DFT results

[LC-ωPBE-D3(BJ)/SMD//B3LYP-D4] silicon nitride wet-etch step in which water, aided by H₃PO₄, cleaves the Si-N bond of the model cluster Si(NH₂)F₂-N(SiH₃)₂ in aqueous solution, 1 M etchant, 3 more waters treated explicitly, associative channel (remark: this method missed its lab check): free energy of the pre-reaction complex with respect to the isolated reactants at 25 °C = 37.3 kJ mol⁻¹, Gibbs free energy at 25 °C of adduct intermediate Int1 referenced to the infinitely separated reactants = 7.3 kJ mol⁻¹, second-intermediate free energy referenced to the free reactants (adduct, 25 °C) = -19.3 kJ mol⁻¹, free energy of the Si–O bond-forming transition state TS3 relative to the isolated reactants at 25 °C = -2.7 kJ mol⁻¹, G(INT3, adduct) − G(separated reactants) at 25 °C = -33.3 kJ mol⁻¹, G_rel of TS4 (Si-O scission, H transfer, T = 25 °C, isolated reactants as zero) = -2.3 kJ mol⁻¹
[ωB97M-V/C-PCM//B3LYP-D4] aqueous cleavage of the Ge-Si bond of GeH-Si at a corner of a ten-atom cage cut from silicon and capped with H, as on a (111) face, with Si elsewhere (a cluster model of SiGe) by HF, extra explicit H2O: 3, etchant: 1 mol/L, pathway: direct, no adduct (remark: this method missed its lab check): free energy of the pre-reaction complex with respect to the isolated reactants at 25 °C = 39.4 kJ mol⁻¹, ΔG_TS vs. isolated reactants (Ge–F formation + Ge–Si scission + H transfer, T = 25 °C) = 202.9 kJ mol⁻¹, G(product complex) − G(separated reactants) at 25 °C = 52.3 kJ mol⁻¹
[PBE0-D3(BJ)/SMD//B3LYP-D4] Si-N cleavage reaction in silicon nitride wet etching by aqueous H₂F₃⁻ (model cluster SiF₃-N(SiH₃)₂), 1 M etchant, 3 more waters treated explicitly, associative channel (remark: this method missed its lab check): free energy of the pre-reaction complex with respect to the isolated reactants at 25 °C = 37.5 kJ mol⁻¹, Gibbs free energy of the first transition state (Si-F bond formation) relative to the separated reactants at 25 °C = 39.7 kJ mol⁻¹, Gibbs free energy at 25 °C of adduct intermediate Int1 referenced to the infinitely separated reactants = -11.4 kJ mol⁻¹, free energy of the second transition state (Si–F bond formation and hydrogen transfer) with respect to the isolated reactants at 25 °C = 21.5 kJ mol⁻¹, second-intermediate free energy referenced to the free reactants (adduct, 25 °C) = 3.9 kJ mol⁻¹, ΔG‡ of TS3 (step with 3 H transfers) with respect to the separated reactants at 25 °C = 14.5 kJ mol⁻¹
[r²SCAN-D4/SMD//B3LYP-D4] HF-mediated Si–Ge bond scission in the SiGe model cluster SiH(GeH₃)₂-GeH₃ in water, 1 M etchant, 3 more waters treated explicitly, associative channel (remark: this method missed its lab check): free energy of the pre-reaction complex with respect to the isolated reactants at 25 °C = 28.8 kJ mol⁻¹, Gibbs free energy at 25 °C of adduct intermediate Int1 referenced to the infinitely separated reactants = 78.9 kJ mol⁻¹, ΔG(TS2, Si–Ge cleavage + H transfer) vs. separated reactants at 25 °C = 105.0 kJ mol⁻¹, G(INT2) − G(separated reactants) at 25 °C (bond broken, new group on the center) = 98.5 kJ mol⁻¹, G(product complex) − G(separated reactants) at 25 °C = -13.9 kJ mol⁻¹
[LC-ωPBE-D3(BJ)/SMD//B3LYP-D4] the aqueous oxidation of the Si-Si bond of SiH(SiH3)(OH)-SiH3 (a cluster model of silicon) by HO2⁻, 3 further explicit waters, etchant at 1 mol/L, multistep oxidation (remark: this method missed its lab check): free energy of the pre-reaction complex with respect to the isolated reactants at 25 °C = -14.2 kJ mol⁻¹, Gibbs free energy of the first transition state (Si-O bond formation) relative to the separated reactants at 25 °C = 21.4 kJ mol⁻¹, ΔG(INT) vs. separated reactants (adduct, 25 °C) = 12.3 kJ mol⁻¹, second transition-state free energy at 25 °C for silicon–oxygen bond formation with hydrogen transfer and cleavage of the Si–Si and O–O bonds, referenced to infinitely separated reactants = 37.4 kJ mol⁻¹, G(product complex) − G(separated reactants) at 25 °C = -533.2 kJ mol⁻¹
[LC-ωPBE-D3(BJ)/SMD//B3LYP-D4] breaking of the In-O bond in a cluster model of In₂O₃, InF₂(H₂O)-OIn(OH)₂(H₂O), on reaction with OH⁻ in the aqueous phase, hydrolysis in 1 M etchant with 3 extra explicit solvent waters (remark: this method missed its lab check; includes the metal's uptake of water; the metal may hold too few waters; forms with a further bridge, which can be much lower, were left out): free energy of the pre-reaction complex with respect to the isolated reactants at 25 °C = -80.7 kJ mol⁻¹, activation free energy ΔG‡ for breaking the In-O bond at 25 °C (referenced to infinitely separated reactants) = -39.5 kJ mol⁻¹, G(product complex) − G(separated reactants) at 25 °C = -50.5 kJ mol⁻¹
[ωB97M-V/SMD//B3LYP-D4] Ge(OH)₃-GeH₃ + HF reaction in water (Ge-Ge cleavage, Ge cluster model), 1 M etchant, 3 more waters treated explicitly, associative channel (remark: this method missed its lab check): free energy of the pre-reaction complex with respect to the isolated reactants at 25 °C = 21.9 kJ mol⁻¹, Gibbs free energy at 25 °C of adduct intermediate Int1 referenced to the infinitely separated reactants = 50.5 kJ mol⁻¹, G(INT2) − G(separated reactants) at 25 °C (bond broken, new group on the center) = 155.8 kJ mol⁻¹, G(product complex) − G(separated reactants) at 25 °C = 19.3 kJ mol⁻¹
[LC-ωPBE-D3(BJ)/SMD//B3LYP-D4] aqueous oxidation of the Si-Si bond of SiH(OH)-Si on an edge of a ten-atom cage cut from silicon and capped with H, as on a (100) face (a cluster model of silicon) by peracetic acid, 3 additional explicit water molecules, 1 M etchant, stepwise oxidation (remark: this method missed its lab check): free energy of the pre-reaction complex with respect to the isolated reactants at 25 °C = 12.7 kJ mol⁻¹, free energy of activation from the separated reactants to the first transition state at 25 °C (Si–O bond formation with 3 hydrogen transfers) = 77.9 kJ mol⁻¹, ΔG(INT) vs. separated reactants (adduct, 25 °C) = 39.3 kJ mol⁻¹, Gibbs energy of the second transition state relative to the separated reactants (2 Si-O bonds form, Si-Si breaks and O-O breaks, 25 °C) = 99.5 kJ/mol, G(product complex) − G(separated reactants) at 25 °C = -482.3 kJ mol⁻¹
[ωB97M-V/SMD//B3LYP-D4] breaking of the Si-O bond in a cluster model of SiO₂, Si(OSiH₃)₂Cl-OSiH₃, on reaction with OH⁻ in the aqueous phase, 1 M etchant, 3 more waters treated explicitly, associative channel (remark: this method missed its lab check): free energy of the pre-reaction complex with respect to the isolated reactants at 25 °C = 42.2 kJ mol⁻¹, Gibbs energy of activation for TS1 measured from the separated reactants (Si-O formation and H transfer, 25 °C) = 59.6 kJ mol⁻¹, ΔG(INT) vs. separated reactants (adduct, 25 °C) = -11.9 kJ mol⁻¹, ΔG(TS2, Si–O cleavage + H transfer) vs. separated reactants at 25 °C = 28.5 kJ mol⁻¹, G(product complex) − G(separated reactants) at 25 °C = -20.8 kJ mol⁻¹
[PBE0-D3(BJ)/SMD//B3LYP-D4] Si–O bond cleavage in the low-k organosilicate cluster model Si(CH₃)₃–OSiH₃ by HF₂⁻ with NH₄⁺ in aqueous solution, microsolvated by 3 additional H2O, c(preassociated etchant) = 1 mol/L, direct path without an adduct (remark: this method missed its lab check): free energy of the pre-reaction complex with respect to the isolated reactants at 25 °C = 31.0 kJ mol⁻¹, ΔG_TS vs. isolated reactants (Si–F formation + Si–O scission + H transfer, T = 25 °C) = 84.8 kJ mol⁻¹, G(product complex) − G(separated reactants) at 25 °C = 20.2 kJ mol⁻¹
[ωB97M-V/C-PCM//B3LYP-D4] Si-O scission by HO₂⁻(aq) (no O-O scission in the anion, SiO₂ modeled as the cluster Si(OSiH₃)₂F-OSiH₃), 1 M etchant, 3 more waters treated explicitly, associative channel (remark: this method missed its lab check): free energy of the pre-reaction complex with respect to the isolated reactants at 25 °C = 23.1 kJ mol⁻¹, Gibbs free energy of the first transition state (Si-O bond formation) relative to the separated reactants at 25 °C = 24.4 kJ mol⁻¹, ΔG(INT) vs. separated reactants (adduct, 25 °C) = -20.8 kJ mol⁻¹, ΔG(TS2, Si–O cleavage + H transfer) vs. separated reactants at 25 °C = 44.3 kJ mol⁻¹, G(product complex) − G(separated reactants) at 25 °C = -13.6 kJ mol⁻¹
[DLPNO-CCSD(T)/CBS//B3LYP-D4 plus ωB97M-V/SMD solvation] Ge–H bond cleavage in GeF₃-H by HF₂⁻ in aqueous solution, 1 M etchant, 3 more waters treated explicitly, associative channel (remark: this method missed its lab check): free energy of the pre-reaction complex with respect to the isolated reactants at 25 °C = 34.2 kJ mol⁻¹, Gibbs free energy at 25 °C of adduct intermediate Int1 referenced to the infinitely separated reactants = -11.9 kJ mol⁻¹, free energy of the second transition state (Ge–F bond formation and hydrogen transfer) with respect to the isolated reactants at 25 °C = 5.9 kJ mol⁻¹, second-intermediate free energy referenced to the free reactants (adduct, 25 °C) = 6.4 kJ mol⁻¹, Gibbs energy of the third transition state relative to the separated reactants (Ge-H breaks and H transfer, 25 °C) = 57.4 kJ/mol, G(product complex) − G(separated reactants) at 25 °C = -57.1 kJ mol⁻¹
[ωB97M-V/SMD//B3LYP-D4] breaking of the Si-O bond in a cluster model of SiO₂, Si(OSiH₃)₂(OH)-OSiH₃, on reaction with NH₂O⁻ in the aqueous phase, 1 M etchant, 3 more waters treated explicitly, associative channel (remark: this method missed its lab check): free energy of the pre-reaction complex with respect to the isolated reactants at 25 °C = -28.1 kJ mol⁻¹, free energy of activation from the separated reactants to the first transition state at 25 °C (Si–O bond formation with 2 hydrogen transfers) = 33.9 kJ mol⁻¹, Gibbs free energy at 25 °C of adduct intermediate Int1 referenced to the infinitely separated reactants = -11.3 kJ mol⁻¹, ΔG_TS2 relative to the free reactants (Si-O bond forming, T = 25 °C) = 34.6 kJ mol⁻¹, second-intermediate free energy referenced to the free reactants (adduct, 25 °C) = 20.9 kJ mol⁻¹, TS3 free energy vs. free reactants (H transfer with Si-O bond rupture, 25 °C) = 28.4 kJ mol⁻¹
[r²SCAN-D4/SMD//B3LYP-D4] reaction in which Br₂ in water oxidizes the germanium–tellurium bond of the GeTe model cluster GeH₂(OH)-TeGeH₃, 3 additional explicit water molecules, 1 M etchant, stepwise oxidation (remark: this method missed its lab check): free energy of the pre-reaction complex with respect to the isolated reactants at 25 °C = 11.3 kJ mol⁻¹, ΔG(INT) vs. separated reactants (bond intact, 25 °C) = -74.0 kJ mol⁻¹, G(product complex) − G(separated reactants) at 25 °C = -152.0 kJ mol⁻¹
[r²SCAN-D4/SMD//B3LYP-D4] the aqueous cleavage of the Ga-O bond of GaF2(H2O)-OGa(OH)2(H2O) (a cluster model of Ga2O3) by HCl, 3 further explicit waters, etchant at 1 mol/L, its parts already together, a path on which the metal first binds the new group (remark: this method missed its lab check; includes the metal's uptake of water; the metal may hold too few waters; forms with a further bridge, which can be much lower, were left out): free energy of the pre-reaction complex with respect to the isolated reactants at 25 °C = -47.5 kJ mol⁻¹, Gibbs free energy of the first transition state (Ga-Cl bond formation) relative to the separated reactants at 25 °C = -10.9 kJ mol⁻¹, relative free energy of the pre-cleavage intermediate carrying a new non-aqua ligand on the metal (25 °C, sum of isolated reactants set to zero) = -49.9 kJ mol⁻¹, ΔG‡(TS2) with respect to the separated reactants for Ga–O bond scission at 25 °C = -22.4 kJ mol⁻¹, G(product complex) − G(separated reactants) at 25 °C = -38.9 kJ mol⁻¹
[ωB97M-V/SMD//B3LYP-D4] the aqueous cleavage of the Si-N bond of Si(NH2)3-NHSiF3 (a cluster model of silicon nitride) by OH⁻, 3 further explicit waters, etchant at 1 mol/L, associative path (remark: this method missed its lab check): free energy of the pre-reaction complex with respect to the isolated reactants at 25 °C = 17.2 kJ mol⁻¹, Gibbs energy of activation for TS1 measured from the separated reactants (Si-O formation and H transfer, 25 °C) = 68.2 kJ mol⁻¹, ΔG(INT) vs. separated reactants (adduct, 25 °C) = 28.8 kJ mol⁻¹, ΔG‡(TS2) with respect to the separated reactants for Si–N bond scission at 25 °C = 50.3 kJ mol⁻¹, G(product complex) − G(separated reactants) at 25 °C = -16.3 kJ mol⁻¹
[ωB97M-V/C-PCM//B3LYP-D4] Nb–N bond-breaking reaction of NbO(OH)₂-NHNbO(OH)₂ (a cluster representing an oxidized niobium nitride surface) with F⁻ in water, 3 additional explicit water molecules, 1 M etchant, pathway in which the metal first binds the incoming group (remark: this method missed its lab check; includes the metal's uptake of water; the metal may hold too few waters; forms with a further bridge, which can be much lower, were left out): free energy of the pre-reaction complex with respect to the isolated reactants at 25 °C = -62.6 kJ mol⁻¹, Gibbs free energy of the first transition state (Nb-F bond formation) relative to the separated reactants at 25 °C = -60.9 kJ mol⁻¹, relative free energy of the pre-cleavage intermediate carrying a new non-aqua ligand on the metal (25 °C, sum of isolated reactants set to zero) = -124.5 kJ mol⁻¹, G(product complex) − G(separated reactants) at 25 °C = -149.2 kJ mol⁻¹
[ωB97M-V/SMD//B3LYP-D4] Si–O bond scission in aqueous Si(OSiH₃)₂(OH)-OSiH₃, a molecular model of SiO₂, by H2O with the aid of H₂SO₄, associative route in 1 M pre-associated etchant with 3 extra explicit solvent waters (remark: this method missed its lab check): free energy of the pre-reaction complex with respect to the isolated reactants at 25 °C = 31.0 kJ mol⁻¹, Gibbs free energy of the first transition state (Si-O bond formation) relative to the separated reactants at 25 °C = 71.2 kJ mol⁻¹, Gibbs free energy at 25 °C of adduct intermediate Int1 referenced to the infinitely separated reactants = 69.2 kJ mol⁻¹, second-intermediate free energy referenced to the free reactants (adduct, 25 °C) = 66.1 kJ mol⁻¹, TS3 free energy vs. free reactants (H transfer with Si-O bond rupture, 25 °C) = 73.6 kJ mol⁻¹, G(product complex) − G(separated reactants) at 25 °C = 43.5 kJ mol⁻¹
[ωB97M-V/C-PCM//B3LYP-D4] the aqueous cleavage of the Si-N bond of SiF3-N(SiH3)2 (a cluster model of silicon nitride) by water (helped by ethylenediamine), 3 further explicit waters, etchant at 1 mol/L, associative path (remark: this method missed its lab check): free energy of the pre-reaction complex with respect to the isolated reactants at 25 °C = 23.8 kJ mol⁻¹, Gibbs free energy at 25 °C of adduct intermediate Int1 referenced to the infinitely separated reactants = 3.7 kJ mol⁻¹, second-intermediate free energy referenced to the free reactants (adduct, 25 °C) = -53.9 kJ mol⁻¹, Gibbs free energy of TS3 (Si–O bond formation with H transfer) relative to the separated reactants at 25 °C = -12.1 kJ mol⁻¹, G(INT3, adduct) − G(separated reactants) at 25 °C = -24.7 kJ mol⁻¹, ΔG_TS4 relative to the sum of the isolated reactants (H transfer, T = 25 °C) = -5.9 kJ mol⁻¹
[r²SCAN-D4/SMD//B3LYP-D4] the aqueous cleavage of the Y-O bond of Y(OH)2(H2O)-OSi(OH)3 (a cluster model of a silicate of Y) by water, 3 further explicit waters, in pure water, hydrolysis (remark: this method missed its lab check; includes the metal's uptake of water; the metal may hold too few waters; forms with a further bridge, which can be much lower, were left out): free energy of the pre-reaction complex with respect to the isolated reactants at 25 °C = -47.0 kJ mol⁻¹, activation free energy ΔG‡ for breaking the Y-O bond at 25 °C (referenced to infinitely separated reactants) = -7.1 kJ mol⁻¹, G(product complex) − G(separated reactants) at 25 °C = -32.5 kJ mol⁻¹
[r²SCAN-D4/SMD//B3LYP-D4] Ga-O scission by HO₂⁻(aq) (no O-O scission in the anion, Ga₂O₃ modeled as the cluster Ga(OH)₂(H₂O)-OGa(OH)₂(H₂O)), 3 additional explicit water molecules, 1 M etchant, pathway in which the metal first binds the incoming group (remark: this method missed its lab check; includes the metal's uptake of water; the metal may hold too few waters; forms with a further bridge, which can be much lower, were left out): free energy of the pre-reaction complex with respect to the isolated reactants at 25 °C = -58.1 kJ mol⁻¹, Gibbs free energy of the first transition state (Ga-O bond formation) relative to the separated reactants at 25 °C = -18.3 kJ mol⁻¹, Gibbs free energy of the first intermediate (bond intact, new non-water ligand on the metal) relative to the separated reactants at 25 °C = -33.2 kJ mol⁻¹, ΔG(separated reactants → TS2) at 25 °C (H transfer) = -36.6 kJ mol⁻¹, ΔG(IM2) relative to isolated reactants (bond unbroken, new metal-bound group other than H₂O, T = 25 °C) = -37.5 kJ mol⁻¹, ΔG‡ of TS3 (step with 2 H transfers) with respect to the separated reactants at 25 °C = -39.7 kJ mol⁻¹
[ωB97M-V/C-PCM//B3LYP-D4] the aqueous cleavage of the Si-N bond of Si(NHSiH3)(OH)2-NHSiH3 (a cluster model of silicon nitride) by HF, 3 further explicit waters, etchant at 1 mol/L, associative path (remark: this method missed its lab check): free energy of the pre-reaction complex with respect to the isolated reactants at 25 °C = 35.5 kJ mol⁻¹, Gibbs free energy of the first transition state (Si-F bond formation) relative to the separated reactants at 25 °C = 57.2 kJ mol⁻¹, Gibbs free energy at 25 °C of adduct intermediate Int1 referenced to the infinitely separated reactants = -8.9 kJ mol⁻¹, second-intermediate free energy referenced to the free reactants (adduct, 25 °C) = -3.9 kJ mol⁻¹, ΔG‡(TS2) with respect to the separated reactants for Si–N bond scission at 25 °C = -2.7 kJ mol⁻¹, G(product complex) − G(separated reactants) at 25 °C = -35.2 kJ mol⁻¹
[ωB97M-V/C-PCM//B3LYP-D4] aqueous cleavage of the B-O bond of B(OH)2-OSi(OH)3 (a cluster model of borosilicate glass) by acetic acid, 1 M etchant, 3 more waters treated explicitly, associative channel (remark: this method missed its lab check): free energy of the pre-reaction complex with respect to the isolated reactants at 25 °C = 16.6 kJ mol⁻¹, Gibbs energy of activation for TS1 measured from the separated reactants (B-O formation and H transfer, 25 °C) = 66.7 kJ mol⁻¹, Gibbs free energy at 25 °C of adduct intermediate Int1 referenced to the infinitely separated reactants = 50.9 kJ mol⁻¹, second-intermediate free energy referenced to the free reactants (adduct, 25 °C) = 56.9 kJ mol⁻¹, ΔG(TS3, B–O cleavage) vs. separated reactants at 25 °C = 64.3 kJ mol⁻¹, G(product complex) − G(separated reactants) at 25 °C = 53.5 kJ mol⁻¹
[PBE0-D3(BJ)/SMD//B3LYP-D4] the aqueous cleavage of the Si-C bond of Si(OSiH3)3-CH3 (a cluster model of a low-k organosilicate) by two HF, 3 further explicit waters, etchant at 1 mol/L, its parts already together, associative path (remark: this method missed its lab check): free energy of the pre-reaction complex with respect to the isolated reactants at 25 °C = 32.6 kJ mol⁻¹, Gibbs energy of activation for TS1 measured from the separated reactants (Si-F formation and H transfer, 25 °C) = 90.9 kJ mol⁻¹, ΔG(INT) vs. separated reactants (adduct, 25 °C) = 77.8 kJ mol⁻¹, ΔG(TS2) vs. separated reactants (Si–C scission, 2 H transfers, 25 °C) = 179.3 kJ mol⁻¹, G(product complex) − G(separated reactants) at 25 °C = -51.3 kJ mol⁻¹